DFT results

hydroxylated β-Ga2O3(010), with 5.8 terminal OH and 5.8 bridging OH per nm², Ga atom (in CH2Ga; bonded to C, and to 3 O of the surface) of the adsorbed product of the step O-GaMe2* → O-Ga(CH2)* + CH4 (earlier: GaMe3 binds at O-H and loses Me as CH4), coverage 0.73 per nm²
functional: r2SCAN+rVV10
remark: the product may have lower forms
bond length Ga-C: 1.92 Å
shortest bond length Ga-O (to the surface): 1.83 Å
longest bond length Ga-O (to the surface): 1.98 Å
height above the adsorbate-free surface's top heavy atom: -0.4 Å